diffusion of the pair of substitutional W and a vacancy on Ni sites along the Σ5 (310)[001] symmetric tilt grain boundary in CsCl-type NiAl by PBEsol (remark: not checked against measurements; a lower path may exist) -> migration energy along [001] 2.29 eV